First-principles data

CaLa2O4 in Fd-3m; r2SCAN; principal component of the electric field gradient at the calcium site: 0.00 ×10²¹ V/m²; principal component of the electric field gradient at the lanthanum site: -5.32 ×10²¹ V/m²; asymmetry parameter η of the La EFG tensor: 0.00; La quadrupolar coupling magnitude: 26.5 MHz; frequency of the uppermost La NQR line: 5.68 MHz; principal component of the electric field gradient at the oxygen site: 1.18 ×10²¹ V/m²
MgTiPdIn in No. 99; r2SCAN; Ti quadrupolar coupling magnitude: 6.46 MHz; frequency of the uppermost Ti NQR line: 1.39 MHz; principal component of the electric field gradient at the palladium site: 1.41 ×10²¹ V/m²; asymmetry parameter η of the Pd EFG tensor: 0.00; Pd quadrupolar coupling magnitude: 22.5 MHz; frequency of the uppermost Pd NQR line: 6.75 MHz